DFT results

W [Pm-3n], migration of the lithium interstitial by PBEsol on r²SCAN geometries (remark: the same calculation in r2SCAN missed its lab check) -> energy of the highest transition state relative to the substitutional impurity 3.50 eV
Hf [P6_3/mmc], migration of the silver interstitial by PBEsol on r²SCAN geometries (remark: the same calculation in r2SCAN missed its lab check) -> energy of the highest transition state relative to the substitutional impurity 3.33 eV